Cu in Fm-3m, Rh-C pair (Rh on Cu's site and interstitial C), 108-site supercell, 1.87 Å apart, sharing 4 host neighbours, C beside 5 Cu by DFT (r2SCAN) → change in total relaxation volume on association of the two defects 0.5 Å3, largest displacement among the host lattice atoms 0.15 Å, partial charge on rhodium from Bader analysis -0.19 e, d$_{min}$(Rh-Cu) 2.53 Å, displacement of Rh from the ideal lattice site 0.09 Å, partial charge on carbon from Bader analysis -0.82 e